[rVV10] rhombohedral SnCdSeTe (R3m, No. 160), Ga_Sn defect, 1 in 7 (remark: doubtful): mean density of states in a window of roughly ±0.4 eV centred on EF = 0.223 states/eV per atom
[r²SCAN] Sr (Im-3m), Cs substituting for Sr, 12.5% Cs (remark: doubtful: the average over energy may be far from the value at the Fermi level itself, and can even change the other way): mean density of states in a window of roughly ±0.4 eV centred on EF = 1.324 states/eV per atom